First-principles data

## Al3 Ti1 (I4/mmm), freestanding [001]-oriented nanowire, 1.06 nm in diameter,, D022 structure, 48 atoms per repeat, as Al36Ti12, in a competing spin state with moments of up to 0.99 μB that sum to 3.7 μB
r2SCAN results
remark: partly reconstructed from the ideal cut; magnetic here, unlike the bulk, perhaps spuriously; functionals differ widely on its moments
energy per 48-atom cell relative to the spin state with moments of up to 1.07 μB summing to 1.72 μB: 0.089 eV